First-principles data

beta-MoGe2 (space group I4/mmm)
functional: DFT-PBEsol
electronic density of states near the Fermi level (within about 0.2 eV): 0.257 states/eV per atom
average Fermi velocity: 3.891 10⁵ m/s